Within BEEF-vdW, MgNiSc2 [P4/mmm] (remark: doubtful: the cell and its end members may not have kept one structure) is found to have an energy of mixing from MgSc and NiSc in the Pm-3m structure of 121.2 meV/atom.